DFT results

Zn2TiPbO6 (space group No. 146) was studied in PBE0+SOC (remark: without LO-TO splitting), where its top optical phonon equals 711 cm⁻¹. PbSiGe2 (space group No. 25) was studied in GAM, where its computed band gap equals 0.00 eV. HfTi2Sn (space group No. 47) was studied in r²SCAN, where its resistivity at 300 K equals 50.7 μΩ cm. Within HSE06, VZn2 (space group No. 191) (remark: not the ground state; doubtful: it includes the strain energy of another functional's geometry) is found to have an energy of formation of 0.14 eV per atom. HfMoGa (space group No. 107) was studied in PET-OMat-S (machine-learned potential), where its volume equals 17.4 Å³ per atom. Within AM05, BaCu2Ga (space group No. 166) is found to have a density of states within about 0.2 eV of the Fermi level of 0.507 states/eV per atom and a mean Fermi velocity of 5.714 10⁵ m/s. Within r²SCAN, CsAgC2 (space group No. 123) is found to have a volume of 30.4 Å³ per atom. Within EAM (force field), CoPt8 (space group I4/mmm) is found to have a bulk modulus of 288 GPa. Within PET-OMat-S (machine-learned potential), RbVBr6 (space group No. 12) (remark: without LO-TO splitting) is found to have a top optical phonon of 239 cm⁻¹. Au4Si (space group No. 229) was studied in r2SCAN+SOC, where its density of states within about 0.2 eV of the Fermi level equals 0.270 states/eV per atom. BeHF (space group No. 24) (-3% biaxial strain in (100), no Poisson relaxation) was studied in HSE06, where its computed band gap equals 8.16 eV. cristobalite-type PNO (space group No. 24) (under uniaxial strain of +1.6% in the [100] direction) was studied in r2SCAN+D4, where its volume equals 12.3 Å³ per atom. trigonal BaSi2 (space group P-3m1) (+0.75% biaxial strain in the (0001) plane) was studied in rMS-RPBEl, where its density of states within about 0.2 eV of the Fermi level equals 0.274 states/eV per atom, its mean Fermi velocity equals 5.610 10⁵ m/s, its energy relative to the unstrained cell equals 1.169 meV/atom and its mean in-plane stress, positive in tension equals 0.993 GPa. NbIr (space group No. 65) was studied in r²SCAN, where its lowest optical phonon at the zone centre (negative if imaginary) equals 77.03 cm⁻¹. Within r2SCAN+D3(BJ), CdScAsS (space group No. 160) is found to have a mean electronic relative permittivity of 6.735 and a long-wavelength refractive index (mean over directions) of 2.595. Within PBEsol, RbYIn2F6 (space group No. 146) is found to have a computed band gap of 3.37 eV. Within r2SCAN+D4, In3Ga2P3As2 (space group No. 44) (biaxially strained by +1% in the (001) plane) is found to have a computed smallest direct gap of 0.821 eV. Within PET-MAD-S 1.6 (machine-learned potential), SrMgPd2Zn (space group No. 119) is found to have a bulk modulus of 65 GPa. Within PBEsol, FeCo2Pt (space group No. 123) (remark: without LO-TO splitting) is found to have a top optical phonon of 247 cm⁻¹. Within vdW-DF2, Hf2TiRu3Fe3Ge3 (space group No. 44) is found to have an energy of mixing from TiRuFeGe and HfRuFeGe in the F-43m structure of 5.037 meV/atom. Within r²SCAN, Ga2Se2Te (space group No. 109) (under uniaxial strain of -2% in the [001] direction) is found to have a mean transverse strain of 0.341 %. Zr4GaC2S (space group No. 187) was studied in AM05, where its computed band gap equals 0.00 eV. MgZn3Ge2O8 (space group No. 166) was studied in HSE06, where its energy of formation equals -1.84 eV per atom. Within LDA, SnPbSi (space group No. 156) is found to have an elastic constant C33 of 98.90 GPa, an elastic constant C44 of 25.18 GPa, a Poisson's ratio (Hill average) of 0.264, a longitudinal speed of sound in a polycrystal of 3.634 km/s, a transverse speed of sound in a polycrystal of 2.058 km/s and an elastic Debye temperature of 221.0 K.